DFT results

HSE predicts that interstitial N$_2$ in a-InGaZnO$_4$ (at a site beside a void where it rests at charge 0 as an N2 molecule, with N bonded to Zn at 2.20 Å, and N bonded to In at 2.60 Å, Fermi level at the conduction band minimum, against N2 gas) (remark: a learned potential made the glass; not checked against measurements; without dispersion; one site in one model) has a formation energy in charge state 0 of 1.85 eV.

r²SCAN gives a $\mathrm{Ag_{Si}}$ center in quartz (SiO$_2$) (P3$_2$21) (ground-state configuration in each charge state) (remark: the supercell may bias an open shell's anisotropy; not checked against measurements) a lowest principal value of the elastic dipole tensor for q = -2, E$_F$ = E$_{VBM}$ (positive = expansive) of 0.8 eV, an intermediate principal value of the elastic dipole tensor (positive = expansive) for charge state -2, Fermi level at the VBM of 3.6 eV and a P$_1$ in the -2 charge state for E$_F$ = E$_v$ (elastic dipole principal values ordered P$_1$ ≥ P$_2$ ≥ P$_3$, positive for dilatation of the crystal) of 9.0 eV.